Simulation summary

At the r2SCAN meta-GGA level, K4AgAuP2 (C2/m) (remark: doubtful: it includes the strain energy of another functional's geometry) shows a ΔE_mix vs. Cmcm K2AuP and Cmcm K2AgP of -3.504 meV per atom.